| compound | symmetry | case | method | remark | result |
|---|---|---|---|---|---|
| GaN | P63mc | Mg on Ga's site at the threading mixed (a+c) dislocation, Burgers vector 1/3⟨11-23⟩, line along [0001], glide plane (1-100), lowest core structure found, one defect per 10.4 Å of line | HSE06 on r2SCAN geometries | not checked against measurements | equilibrium charge state q at the dislocation core for EF = E_VBM + Eg/2 -1 e; ground-state charge of the defect in bulk material away from the dislocation, EF at the middle of the band gap -1 e; core-site defect level (+1/-1) above bulk Ev 1.39 eV; (0/-1) transition level above the bulk valence band maximum for the defect in bulk material 0.11 eV |
| added magnesium atom in amorphous SiOₓ at x = 1.5 | - | Fermi energy at midgap | DD-PBE0 on r2SCAN geometries | not checked against measurements; the glass is a bond-switching model; no lower charge was tried | equilibrium charge state 0.00 e |
| interstitial Bi in a-SiCN:H with 39 at.% H | - | Fermi energy at midgap | PBEsol on r2SCAN geometries | not checked against measurements; the glass is a bond-switching model | equilibrium charge state 0.00 e |
| GaAs | #216 | As-site Ga at a perfect (undissociated) screw dislocation, Burgers vector 1/2⟨110⟩, line along ⟨110⟩, core structure: glide set, reconstructed with a double period, one defect per 16.0 Å of line | HSE06 on r2SCAN geometries | not checked against measurements | equilibrium charge state q at the dislocation core for EF = E_VBM + Eg/2 0.00 e; ground-state charge of the defect in bulk material away from the dislocation, EF at the middle of the band gap -1 e; core-site defect level (0/-1) above bulk Ev 0.76 eV; core-site defect level (-1/-2) above bulk Ev 0.96 eV; (+1/0) transition level above the bulk valence band maximum for the defect in bulk material 0.13 eV; (0/-1) transition level above the bulk valence band maximum for the defect in bulk material 0.33 eV |
| sodium interstitial in amorphous GeO₂ | - | Fermi energy at midgap | r2SCAN+rVV10 on r2SCAN geometries | not checked against measurements; a learned potential made the glass | equilibrium charge state 1 e |
| amorphous BN (sp²-bonded) containing one interstitial Mg atom | - | Fermi energy at midgap | r2SCAN+rVV10 on r2SCAN geometries | not checked against measurements; the glass is a bond-switching model; no lower charge was tried | equilibrium charge state 0.00 e |
| interstitial metal atom, Mo, in a-SiN:H with hydrogen concentration of 20 at.% | - | Fermi energy at midgap | PBEsol on r2SCAN geometries | not checked against measurements; the glass is a bond-switching model; no lower charge was tried; this method may prefer other sites | equilibrium charge state 0.00 e |
| Si | #227 | Fe substituting for Si at the Lomer dislocation, Burgers vector 1/2⟨110⟩, line along ⟨110⟩, glide plane (001), core structure: 5/7 ring, one defect per 15.4 Å of line | HSE06 on r2SCAN geometries | not checked against measurements; the crystal between the cell's cores is strongly sheared | equilibrium charge state q at the dislocation core for EF = E_VBM + Eg/2 -1 e; ground-state charge of the defect in bulk material away from the dislocation, EF at the middle of the band gap -1 e; core-site defect level (0/-1) above bulk Ev 0.41 eV; core-site defect level (-1/-2) above bulk Ev 0.74 eV; (+1/0) transition level above the bulk valence band maximum for the defect in bulk material 0.11 eV; (0/-1) transition level above the bulk valence band maximum for the defect in bulk material 0.40 eV |
| single Al interstitial in densified amorphous SiO₂ | - | Fermi energy at midgap | PBEsol on r2SCAN geometries | not checked against measurements; the glass is a bond-switching model | equilibrium charge state 1 e |
| extra Pb atom in fluorosilicate glass (SiOF) with 7% F | - | Fermi energy at midgap | DD-PBE0 on r2SCAN geometries | not checked against measurements; the glass is a bond-switching model | equilibrium charge state 1 e |
| Ge | Fd-3m | interstitial O at the 90° Shockley partial, Burgers vector 1/6⟨112⟩, line along ⟨110⟩, glide plane (111), core structure: glide set, with the double-period reconstruction, one defect per 16.1 Å of line | HSE06 on r2SCAN geometries | not checked against measurements; an electronic state is unsure | equilibrium charge state q at the dislocation core for EF = E_VBM + Eg/2 0.00 e; ground-state charge of the defect in bulk material away from the dislocation, EF at the middle of the band gap 0.00 e |
| lithium interstitial in amorphous In₂O₃ | - | Fermi energy at midgap | DFT-r2SCAN | not checked against measurements; a learned potential made the glass | equilibrium charge state 1 e |